First-principles data

Task: estimate the r²SCAN result for NaBF4 [I-42m].
Answer: net magnetic moment 0.0 μB per atom

Q: What does r²SCAN+U+rVV10 give for InFeZnO4 [Imma]?
A: The net magnetic moment is 0.0 μB per atom.

Task: estimate the r²SCAN+rVV10 result for ullmannite-type IrBiSe.
Answer: net magnetic moment 0.0 μB per atom

Q: What does r²SCAN give for Sn2Ta [Fddd]?
A: The net magnetic moment is 0.0 μB per atom.

Task: estimate the r²SCAN result for PtRhNiGe [Fmmm].
Answer: net magnetic moment 0.2 μB per atom

Q: What does GGA-PBE give for Li2Sn [Fm-3m]?
A: The net magnetic moment is 0.0 μB per atom.

Task: estimate the r²SCAN result for NiCuBeSi [P4/nmm].
Answer: net magnetic moment 0.0 μB per atom

Q: What does r²SCAN+U give for FeMg3O4 [P-1]?
A: The net magnetic moment is 0.0 μB per atom.

Task: estimate the HSE result for TcTiPb2O6 [C2/m].
Answer: net magnetic moment 0.0 μB per atom

Q: What does r²SCAN give for ZrNbN2 [P63/mmc]?
A: The net magnetic moment is 0.0 μB per atom.

Task: estimate the r²SCAN result for In3Rh3La [I4/mmm].
Answer: net magnetic moment 0.0 μB per atom

Q: What does GGA-PBE give for Mg4CeN4 [I4/m]?
A: The net magnetic moment is 0.0 μB per atom.

Q: What does r²SCAN give for Ni3LiO6 [R3]?
A: The net magnetic moment is 0.1 μB per atom.

Task: estimate the r²SCAN+U result for TcMnSr2O5 [Ima2].
Answer: net magnetic moment 0.0 μB per atom

Task: estimate the r²SCAN result for MnAuAl [I4mm].
Answer: net magnetic moment 1.2 μB per atom

Q: What does r²SCAN give for AlMnAs2 [I-42d]?
A: The net magnetic moment is 1.0 μB per atom.

Task: estimate the r²SCAN+rVV10 result for PdRb4C16Br6 [Cm].
Answer: net magnetic moment 0.0 μB per atom

Q: What does r²SCANh give for GaNiF6 [P-1]?
A: The net magnetic moment is 0.1 μB per atom.

Task: estimate the r²SCAN+D4 result for C10H10O4S2 [P-1].
Answer: net magnetic moment 0.0 μB per atom

Task: estimate the r²SCAN result for Ir8HfSc [P4/m].
Answer: net magnetic moment 0.0 μB per atom

Q: What does r²SCAN give for Rb3SO4F [P-43m]?
A: The net magnetic moment is 0.0 μB per atom.

Q: What does GGA-PBE give for AlMo6Ge [Pm-3]?
A: The net magnetic moment is 0.0 μB per atom.

Task: estimate the r²SCAN result for Re2MoS4 [P-1].
Answer: net magnetic moment 0.0 μB per atom

Q: What does r²SCAN+D4 give for WSe2 [P-6m2]?
A: The net magnetic moment is 0.0 μB per atom.

Task: estimate the GGA-PBE result for ScNb2Ga2 [P4/nmm].
Answer: net magnetic moment 0.0 μB per atom

Task: estimate the r²SCAN result for Lu2Ni14As3 [R-3m].
Answer: net magnetic moment 0.0 μB per atom

Task: estimate the r²SCAN+rVV10 result for ordered In0.5Al0.5N [I-42d].
Answer: net magnetic moment 0.0 μB per atom

Q: What does r²SCAN+U give for Mn2OF2 [I-42d]?
A: The net magnetic moment is 0.0 μB per atom.

Task: estimate the r²SCAN result for Sn3MgCs2Ge [R3m].
Answer: net magnetic moment 0.0 μB per atom

Task: estimate the r²SCAN result for Th3Mn2Ge2O4 [I4/mmm].
Answer: net magnetic moment 0.0 μB per atom

Q: What does GGA-PBE give for NaClO4 [P3121]?
A: The net magnetic moment is 0.0 μB per atom.

Task: estimate the r²SCAN result for Ta4ZrC5 [R-3m].
Answer: net magnetic moment 0.0 μB per atom